ScInN$_{2}$ (scandium indium nitride) (R3m); vdW-DF-cx; electron band mass 0.21 m_0
Cd$_{4}$ZnS$_{3}$Te$_{2}$ (R3m); r2SCAN (remark: doubtful: the gap is so narrow that the bands may be inverted); electron band mass 0.10 m_0
ScCuTe2 (P-421m); HSE06; electron band mass 0.56 m_0
MgZrIrIn intermetallic (F-43m); LDA; electron band mass 1.06 m_0
TlNbO$_{4}$ (thallium niobium oxide) (Pnc2); AK13; electron band mass 0.96 m_0
RbKMg$_{2}$As$_{2}$ (rubidium potassium magnesium arsenide) (P4mm); PBEsol; electron band mass 0.13 m_0
Ag2HgSiSTe3 (Cm); PBEsol+U; electron band mass 0.09 m_0
Rb3TlCl4 (I4/mmm); PBEsol; electron band mass 0.62 m_0